Simulation summary

* InGaAl2P4 (P3m1, No. 156), +3% biaxial strain in the (0001) plane: LDA (remark: without LO-TO splitting) top zone-centre optical mode 436 cm⁻¹
* Li2TaNbO6 (Amm2, No. 38), +4.5% biaxial strain in the (100) plane: PET-OMAD-S (machine-learned potential) V/N 14.8 Å³ per atom
* InGaSSe, 2D slab, +1% biaxial strain in its plane: LDA (remark: doubtful) VBM depth below vacuum 6.14 eV
* Cd3In (Pm-3m, No. 221): r2SCAN lowest zone-center optical phonon frequency (negative if imaginary) 56.73 cm⁻¹